- Bi2PoSe2 [R3m], ultrathin sheet, 3-layer: r2SCAN+D3(BJ) cleavage energy E_cl 0.51 J m-2
- ZrSnS4 [C2/m], ultrathin sheet, 2-layer: PET-OMAD-S+D3(BJ) (machine-learned potential) cleavage energy E_cl 0.60 J m-2
- Ga2S2Te [R-3m], ultrathin sheet, 1-layer: r2SCAN+D3(BJ) cleavage energy E_cl 0.33 J m-2
- MoTe2 [P21/m], ultrathin sheet, 2-layer: r2SCAN+D3(BJ) cleavage energy E_cl 0.43 J m-2